Calculated properties

Task: estimate the DFT (PBE) result for SnTe (Fm-3m) (on the lattice of GeTe) (remark: without LO-TO splitting).
Answer: highest phonon wavenumber at q = 0 (without LO–TO splitting) 98 cm⁻¹
As measured, unstrained SnTe (rock salt, Fm-3m) has a zone-centre TO phonon of 3.2 meV, or 25.8 cm⁻¹ (4 K).